Simulation summary

We ran r2SCAN on a Co4Ni8Cu(100) slab (C2/m) (3.9 Å slab) and found that its DOS within ~0.2 eV of EF is 0.824 states/eV per atom, its spin polarization near the Fermi level is -70.79 % and its largest local spin magnetic moment μ_spin is 2.136 μ_B.

When a thin film exposing the (100) face of MgMnGe (about 8 Å thick, with zinc in place of the outermost magnesium) is calculated with PBEsol, the net magnetization is 0.77 μB/atom.

When HfIrGe (P63mc) is calculated with HISS, the DOS within ~0.4 eV of EF is 0.406 states/eV per atom.

When a BaAgSi(100) slab (Immm) (8.9 Å slab) is calculated with PET-OMat-S (machine-learned potential), the surface energy σ is 0.63 J/m^2.

When CsHF2 (C2/m) is calculated with r2SCAN (remark: doubtful), the hole effective mass (harmonic mean over directions) is 3.769 mₑ.

When C-site N in Ge5Si2C (Cmm2) (substituted fraction x = 1/4) is calculated with r2SCAN, the a is 7.482 Å, the b lattice parameter is 7.587 Å, the cell length c is 5.336 Å, the mean dopant–neighbour distance over the 4 closest atoms is 2.107 Å and the ΔV_atom/V_atom is 0.490 %.

When Sc2FeAl4Ge2 (I4/mmm) is calculated with N12-SX, the DOS within ~0.2 eV of EF is 0.297 states/eV per atom.

When Rb3K2CuAs2 (R-3m) is calculated with PBEsol, the atomic volume is 31.9 Å³/atom.

We ran r2SCAN on Al substituting for Si (5-fold site) in TbIrSi3 (I4mm) (1 in 15) and found that its DOS within ~0.4 eV of EF is 0.566 states/eV per atom, its spin polarization near the Fermi level is -53.29 %, its net μ_spin per cell is 29.52 μ_B and its largest local spin magnetic moment μ_spin is 5.951 μ_B.

We ran PBEsol on VNbO4 (Pmma) and found that its DOS within ~0.4 eV of EF is 0.458 states/eV per atom, its spin polarization near the Fermi level is 40.32 % and its largest local spin magnetic moment μ_spin is 1.121 μ_B.

We ran LDA on Si-site Sb (site 4 of 6) in Si8CGe7 (Pmm2) (substituted fraction x = 1/16) (remark: doubtful: it includes the strain energy of another functional's geometry) and found that its ΔE_sub is 0.85 eV.

We ran r2SCAN on a Bi2AsSe(10-10) slab (R-3m) (10.6 Å slab) and found that its work function is 4.18 eV.